Calculated properties

Calculations on Sc2AsP [#194] with r2SCAN meta-GGA yield an imaginary part of the interband dielectric function at 0.5 eV of 4.9, an imaginary part of the interband dielectric function at 0.75 eV of 3.3, an imaginary part of the interband dielectric function at 1 eV of 13, an imaginary part of the interband dielectric function at 1.25 eV of 12, an imaginary part of the interband dielectric function at 1.5 eV of 12 and an imaginary part of the interband dielectric function at 2 eV of 12.
With r2SCAN meta-GGA, we obtain for LaMgAu4In2 [#166] (remark: metallic, and in good metals electrons carry most of the heat) a bulk modulus divided by modulus of rigidity of 3.23, a longitudinal sound velocity v_L of 3.21 km s⁻¹, a transverse acoustic velocity of 1.50 km s⁻¹, a v_m of 1.69 km s⁻¹, a Debye temperature T_D of 181 K and a κ_ph,min of 0.45 W/m-K.
Calculations on AcI2Br [#63] with HSE06 hybrid DFT yield a computed energy band gap of 3.67 eV.
Calculations on CrPd5P [#123] with r2SCAN meta-GGA yield a nearest-neighbour Pd–P distance of 2.41 Å and a nearest-neighbour Cr–Pd distance of 2.76 Å.
With r2SCAN meta-GGA, we obtain for Ca2Ir2Al [#71] a nearest-neighbour Ir–Al distance of 2.52 Å and a nearest-neighbour Ca–Ir distance of 3.00 Å.
Calculations on CeIBr [#194] with r2SCAN+rVV10 yield an average QTAIM atomic volume of Ce of 25.4 Å^3, an average QTAIM atomic volume of I of 45.2 Å^3 and an average QTAIM atomic volume of Br of 37.2 Å^3.
With r2SCAN meta-GGA, we obtain for RhGa5 [#63] a CIE L* of 81, a redness (a*) of -1, a CIELAB b* (+ yellow, − blue) of -1 and a C*_ab of 1.
Calculations on KNa3Al4Ge4O16 [#4] with r2SCAN meta-GGA yield an effective mass of electrons of 0.46 m_e.